Calculated properties

* Ir2ZnB2 (101) surface [I4/mmm], terminated by a half-occupied layer of Zn over B: r2SCAN meta-GGA outer atoms move out from slab middle (Zn) -0.05 Å
* SrSiO3 [P-1], (100) surface, ending in O over O and Sr: r2SCAN meta-GGA outer atoms move out from slab middle (O) -0.13 Å
* Bi2ZnF12 (001) surface [P-1], terminated by F over F and F: r2SCAN+rVV10 outer atoms move out from slab middle (F) 0.02 Å
* SrLaAuTe2S (130) surface [Cmcm], terminated by Au over S: r2SCAN+rVV10 outer atoms move out from slab middle (Au) -0.69 Å
* La3InO3 (100) surface [C2/m], terminated by O over In: r2SCAN meta-GGA outer atoms move out from slab middle (O) -0.25 Å
* La5Rh2 (001) surface [C2/c], terminated by LaRh over La: r2SCAN meta-GGA outer atoms move out from slab middle (La) -0.12 Å, outer atoms move out from slab middle (Rh) -0.36 Å
* ScInO3 (10-14) surface [R-3], terminated by O over 2 O: r2SCAN meta-GGA outer atoms move out from slab middle (O) -0.13 Å
* BaLaCuS3 (001) surface [Pnma], terminated by Ba over S: r2SCAN meta-GGA outer atoms move out from slab middle (Ba) -0.35 Å
* CuAlTeS (010) surface [Cc], terminated by Cu over TeS: r2SCAN meta-GGA outer atoms move out from slab middle (Cu) -0.71 Å
* Ba2Pd(AsO4)2 [C2/m], (10-1) surface, ending in O over O: r2SCAN meta-GGA outer atoms move out from slab middle (O) 0.00 Å
* BaRhN (001) surface [P4_2/mmc], terminated by a half-occupied layer of Ba over RhN: r2SCAN meta-GGA outer atoms move out from slab middle (Ba) -0.35 Å
* CaFe2P2 (103) surface [I4/mmm], terminated by Fe over P: r2SCAN meta-GGA outer atoms move out from slab middle (Fe) -0.08 Å
* Ba5As3 [P63/mcm], (10-11) surface, ending in Ba over As: r2SCAN+rVV10 outer atoms move out from slab middle (Ba) -0.58 Å
* InGeTe3 (0001) surface [P-31m], terminated by 3 Te over Ge: r2SCAN+rVV10 outer atoms move out from slab middle (Te) 0.00 Å
* VRh [Cmmm], (110) surface, ending in V over Rh: r2SCAN meta-GGA outer atoms move out from slab middle (V) -0.05 Å
* Ba2SrTeO6 (001) surface [C2/m], terminated by a half-occupied layer of Sr over O: r2SCAN meta-GGA outer atoms move out from slab middle (Sr) -0.17 Å
* RuSbTe (100) surface [P2_1], terminated by SbTe over 2 Ru: r2SCAN meta-GGA outer atoms move out from slab middle (Te) -0.01 Å, outer atoms move out from slab middle (Sb) -0.20 Å
* CsBa2Cr2F11 (103) surface [I4/mmm], terminated by a half-occupied layer of F over 2 F: r2SCAN+U outer atoms move out from slab middle (F) -0.19 Å
* Cu6Ge (10-11) surface [R-3m], terminated by Cu over Cu, Cu and Ge: r2SCAN meta-GGA outer atoms move out from slab middle (Cu) -0.29 Å
* ScNiRu (011) surface [Imma], terminated by a half-occupied layer of Ru over Sc: r2SCAN meta-GGA outer atoms move out from slab middle (Ru) -0.07 Å
* FeB2 [Pnma], (110) surface, ending in B over FeB: r2SCAN meta-GGA outer atoms move out from slab middle (B) -0.51 Å
* CuAl (100) surface [Pnma], terminated by Al over Cu: r2SCAN meta-GGA outer atoms move out from slab middle (Al) -0.28 Å
* NiIr (001) surface [C2/m], terminated by Ni over Ir: r2SCAN meta-GGA outer atoms move out from slab middle (Ni) -0.14 Å
* δ-NiIn (100) surface, terminated by a half-occupied layer of In over Ni: r2SCAN meta-GGA outer atoms move out from slab middle (In) -0.17 Å
* Ba6Pd2Ag (10-11) surface [P-31m], terminated by Ba over Ba and Pd: r2SCAN meta-GGA outer atoms move out from slab middle (Ba) -0.13 Å
* Fe2(SeO3)3 (11-22) surface [P6_3/m], terminated by O (out of SeO) over 2 O (out of 3 O), SeO, 2 Fe (out of Fe2SeO), SeO (out of Fe2SeO), O (out of 3 O), Se (out of SeO) and O: r2SCAN+U outer atoms move out from slab middle (O) 0.33 Å
* Y3Ni2Ge3 [Cmcm], (010) surface, ending in 2 Y over 2 Ge: r2SCAN meta-GGA outer atoms move out from slab middle (Y) -0.06 Å
* Y6RuI10 [P-1], (011) surface, ending in I over I, I, Y, Y and Y: r2SCAN+rVV10 outer atoms move out from slab middle (I) 0.03 Å
* Sr4Cu2Fe3O8Se2 [I4/mmm], (001) surface, ending in half a plane of Cu over Se: r2SCAN meta-GGA outer atoms move out from slab middle (Cu) -0.73 Å
* ordered BeSe0.5S0.5 (102) surface [I-42d], terminated by Be2SeS over Be2SeS: r2SCAN meta-GGA outer atoms move out from slab middle (Be) -0.40 Å, outer atoms move out from slab middle (Se) 0.16 Å, outer atoms move out from slab middle (S) 0.04 Å
* AgInCr4Se8 (110) surface [F-43m], terminated by Cr over 2 Se: r2SCAN meta-GGA outer atoms move out from slab middle (Cr) -0.21 Å
* HfTi4Bi4 [I4/m], (310) surface, ending in Bi over Ti, Bi and Ti: r2SCAN meta-GGA outer atoms move out from slab middle (Bi) -0.02 Å